Computed values

[DFT (PBEsol)] trigonal Nb4CN3 (#156), (01-12)-oriented surface: surface energy = 2.0 J/m2
[Boltzmann equation in r²SCAN+U] tetragonal NiW2O6 (#136), temperature: 300: mean width of the phonons, as a share of their frequency, at 300 K by the Boltzmann equation in r2SCAN+U = 1.91 %, share of the lattice thermal conductivity that is tunnelling between modes at 300 K by the Boltzmann equation in r2SCAN+U = 3.82 %
[the Boltzmann equation for a metal (on r²SCAN's electron-phonon coupling, with PBEsol's spin-orbit correction)] orthorhombic MoRe2B (#63), spin-orbit: if heavy: phonon-limited resistivity at 300 K in r2SCAN, with any correction for spin-orbit coupling = 39.91 μΩ cm, phonon-limited resistivity at 300 K along the best direction in r2SCAN, with any correction for spin-orbit coupling = 29.02 μΩ cm, ratio of the highest to the lowest resistivity by direction in r2SCAN, with any correction for spin-orbit coupling = 1.77, mean free path of electrons at 300 K in r2SCAN, with any correction for spin-orbit coupling = 4.2 nm, Drude lifetime of the electrons at 300 K in r2SCAN, with any correction for spin-orbit coupling = 8.9 fs, resistivity at 300 K of a square wire 8 nm wide in r2SCAN, with any correction for spin-orbit coupling = 41.0 μΩ cm
[phonons alone in r²SCAN, at 300 K] rhombohedral MgZr2H6 (#166), spin-orbit: if heavy: phonon-limited resistivity at 300 K in r2SCAN, with any correction for spin-orbit coupling = 14.44 μΩ cm, mean free path of electrons at 300 K in r2SCAN, with any correction for spin-orbit coupling = 14.6 nm